Formula & Symmetry & System & Method & Result \\
\hline
K2ZnO2 & Ibam & - & perturbation theory (r2SCAN) & high-frequency dielectric constant used as input to AMSET 3.1 \\
CdGa10O16 & R3m & temperature: 300, grain: 20, mass of: Cd, mass: 24.3 & Boltzmann equation in r2SCAN, with Cd's mass set to 24.3 & share of κ_lat due to interband phonon tunnelling at 300 K (r2SCAN, Boltzmann equation, mass substitution on one element) 10.38 %; relative weight of four-phonon processes in the scattering of heat-conducting phonons at 300 K after changing the mass of one atomic species (r2SCAN Boltzmann transport) 6.4 %; mean free path Λ_50 at which the normalized cumulative κ_lat reaches 0.5 (r²SCAN BTE, one element's mass modified, T = 300 K) 69.3 nm; κ_L along a at 300 K (BTE, r2SCAN, one element's mass modified) 7.37 W/(m K); b-direction κ_ph at 300 K from the Peierls–Boltzmann equation at the r²SCAN level, with one element assigned a different atomic mass 7.37 W/(m K); c-axis lattice thermal conductivity at 300 K from the Boltzmann transport equation in r2SCAN with the atomic mass of one element altered 9.02 W/(m K) \\